Computed values

| formula | case | theory | remark | log10 of the forward rate constant in s⁻¹ at 200 °C | log10 of the forward rate constant in s⁻¹ at 300 °C | log10 of the forward rate constant in s⁻¹ at 400 °C | log10 of the backward rate constant in site⁻¹ s⁻¹ at 300 °C and unit coverages |
|---|---|---|---|---|---|---|---|
| HCOOH* → HCO* + OH* over Rh(111) precovered with acetylacetonate at 1.3 nm⁻² | 1.57 nm² cell, acac: acetylacetonate | harmonic transition-state theory on RPBE//rev-vdW-DF2 | the barrier may be too high, as the path starts above the reactants' lowest state | 5.0 | 6.3 | 7.2 | 8.2 |